Computed values

r²SCAN gives ThPt5Ge (R-3m, rhombohedral) a mass density of 17.03 g/cm^3, an energy relative to competing phases of 31 meV per atom, a cohesive energy per atom of 6.27 eV atom⁻¹ and a density of states at the Fermi energy of 0.30 per eV per atom. r2SCAN+U predicts that Fe5O4F4 (R3m, rhombohedral) has a mass density of 4.43 g/cm^3 and an energy relative to competing phases of 51 meV per atom. r2SCAN+U predicts that LiNiFe2O4 (P1, triclinic) has a mass density of 5.37 g/cm^3 and an energy relative to competing phases of 54 meV per atom. r²SCAN predicts that Gd3HgB (Pm-3m, cubic) has a mass density of 8.72 g/cm^3, a cohesive energy per atom of 3.92 eV atom⁻¹ and a density of states at the Fermi energy of 0.81 per eV per atom. r²SCAN predicts that LiYSiO4 (P21/c) has a mass density of 3.74 g/cm^3, an energy relative to competing phases of 133 meV per atom and a cohesive energy per atom of 6.24 eV atom⁻¹. r²SCAN predicts that Heusler Ni2NbGa (Fm-3m) has a mass density of 8.90 g/cm^3, a cohesive energy per atom of 5.00 eV atom⁻¹ and a density of states at the Fermi energy of 0.52 per eV per atom. r²SCAN predicts that LaRh2Zn2 (P4/nmm, tetragonal) has a mass density of 8.50 g/cm^3, a cohesive energy per atom of 4.13 eV atom⁻¹ and a density of states at the Fermi energy of 0.31 per eV per atom. r2SCAN+rVV10 gives Pb2OI2 (C2/m) a mass density of 7.40 g/cm^3, an energy relative to competing phases of 2 meV per atom and a cohesive energy per atom of 3.38 eV atom⁻¹. r2SCAN+U gives Li3CoO2(O2)2 (R-3m) a mass density of 3.49 g/cm^3, an energy relative to competing phases of 18 meV per atom and a density of states at the Fermi energy of 0.14 per eV per atom. r2SCAN+rVV10 predicts that Be2ScAlSi2O8(OH)2 (Pc, monoclinic) (non-spin-polarized) has a mass density of 3.12 g/cm^3 and a cohesive energy per atom of 6.14 eV atom⁻¹. r²SCAN gives ZrFe6Ga6 (Immm, orthorhombic) a mass density of 7.75 g/cm^3, an energy relative to competing phases of -28 meV per atom, a cohesive energy per atom of 4.17 eV atom⁻¹ and a density of states at the Fermi energy of 0.37 per eV per atom. GGA-PBE predicts that Ti3CoAl8 (C2/m, monoclinic) has a mass density of 3.83 g/cm^3, an energy relative to competing phases of 27 meV per atom, a cohesive energy per atom of 4.44 eV atom⁻¹ and a density of states at the Fermi energy of 0.45 per eV per atom. r2SCAN+U predicts that Na3Ni2AlO6 (C2/m) has a mass density of 4.42 g/cm^3 and an energy relative to competing phases of 11 meV per atom. r²SCAN predicts that half-Heusler ZrIrAs has a mass density of 10.37 g/cm^3, an energy relative to competing phases of -44 meV per atom and a cohesive energy per atom of 6.29 eV atom⁻¹. r2SCAN+rVV10 gives As4Te3 (R-3m) a mass density of 6.30 g/cm^3, an energy relative to competing phases of 51 meV per atom, a cohesive energy per atom of 2.78 eV atom⁻¹ and a density of states at the Fermi energy of 0.05 per eV per atom. r²SCAN gives Ba3Hf2SnO9 (Immm, orthorhombic) a mass density of 7.93 g/cm^3, an energy relative to competing phases of 0 meV per atom and a cohesive energy per atom of 6.45 eV atom⁻¹. r2SCAN+rVV10 gives LaRu2As2 (I4/mmm) a mass density of 8.67 g/cm^3, an energy relative to competing phases of 6 meV per atom, a cohesive energy per atom of 5.62 eV atom⁻¹ and a density of states at the Fermi energy of 0.45 per eV per atom. r2SCAN+U gives ZnFe4F14 (C2, monoclinic) a mass density of 3.34 g/cm^3. r2SCAN+rVV10 gives Sn3(PO4)Br3 (R3, rhombohedral) a mass density of 4.28 g/cm^3, an energy relative to competing phases of 29 meV per atom and a cohesive energy per atom of 4.23 eV atom⁻¹. r²SCAN gives CsSrLaWO6 (F-43m, cubic) a mass density of 6.60 g/cm^3, an energy relative to competing phases of 143 meV per atom and a cohesive energy per atom of 5.94 eV atom⁻¹. r2SCAN+U predicts that Cu2V2F15 (P-1, triclinic) has a mass density of 3.43 g/cm^3. r²SCAN gives TlCr3V2Se8 (C2/m) a mass density of 6.07 g/cm^3, an energy relative to competing phases of 14 meV per atom, a cohesive energy per atom of 3.87 eV atom⁻¹ and a density of states at the Fermi energy of 0.18 per eV per atom. GGA-PBE predicts that BaLaScO4 (Aem2) has a mass density of 5.80 g/cm^3, an energy relative to competing phases of 27 meV per atom and a cohesive energy per atom of 6.48 eV atom⁻¹. r²SCAN predicts that Be2MoSi2N5 (P3m1, trigonal) has a mass density of 4.26 g/cm^3, an energy relative to competing phases of 253 meV per atom, a cohesive energy per atom of 5.62 eV atom⁻¹ and a density of states at the Fermi energy of 0.11 per eV per atom. r²SCAN predicts that KRuRhSb2 (P4/nmm, tetragonal) has a mass density of 6.36 g/cm^3, a cohesive energy per atom of 3.93 eV atom⁻¹ and a density of states at the Fermi energy of 0.40 per eV per atom. GGA-PBE gives BaBi2F8 (R-3m, rhombohedral) a mass density of 7.00 g/cm^3, an energy relative to competing phases of 91 meV per atom and a cohesive energy per atom of 4.22 eV atom⁻¹. r²SCAN gives Gd6CoBi2 (P-62m) a mass density of 9.17 g/cm^3, an energy relative to competing phases of -8 meV per atom, a cohesive energy per atom of 4.28 eV atom⁻¹ and a density of states at the Fermi energy of 0.93 per eV per atom. r2SCAN+rVV10 predicts that RbAuS3 (C2/c, monoclinic) has a mass density of 4.73 g/cm^3 and a cohesive energy per atom of 3.28 eV atom⁻¹. r²SCAN predicts that Sr2ScPaO6 (P2_1/c, monoclinic) has a mass density of 6.24 g/cm^3, an energy relative to competing phases of -26 meV per atom and a cohesive energy per atom of 6.75 eV atom⁻¹. r²SCAN gives LiMn2ZnN (P4/mmm, tetragonal) a mass density of 5.32 g/cm^3, an energy relative to competing phases of -7 meV per atom, a cohesive energy per atom of 3.28 eV atom⁻¹ and a density of states at the Fermi energy of 0.38 per eV per atom. r2SCAN+rVV10 predicts that Tl2AuSbSe3 (P2_13, cubic) has a mass density of 7.70 g/cm^3 and a cohesive energy per atom of 3.01 eV atom⁻¹. r²SCAN predicts that OsTeSe (Pca21) has a mass density of 10.96 g/cm^3, an energy relative to competing phases of 29 meV per atom and a cohesive energy per atom of 4.48 eV atom⁻¹.